Computed values

r2SCAN+rVV10 predicts that the band of the bend of OH bonded to Si (mixed with the Si-O stretch of OH bonded to Si; motion of the slab's own bonds; the 4th highest in wavenumber of 4 such; one mode per cell) at the reacting site before the step O-H* + SiMe3(NMe2) → O-SiMe2(NMe2)* + CH4 on a-SiO2 with 4.1 surface OH sites per nm² (cell covering 1.5 square nanometres) (remark: such values missed their lab check in r2SCAN+rVV10; one small patch, and a learned potential made the glass; less sure, as it couples to atoms that were held) has a harmonic wavenumber of 832 cm-1.

r2SCAN+rVV10 predicts that a gain peak (mostly the Si-H stretch of SiH bonded to three Si) in the infrared difference spectrum (after less before, reacting groups only, field normal to the surface, 20 cm-1 line width) of the step Si-H* + HfCp(NMe2)3 → Si-Hf(C5H5)(NMe2)2* + HNMe2 on H-passivated Si(100)-2×1 surface made up of H–Si–Si–H dimers (cell covering 1.2 square nanometres) (remark: the product may have lower forms) has a harmonic wavenumber of 2134 cm-1.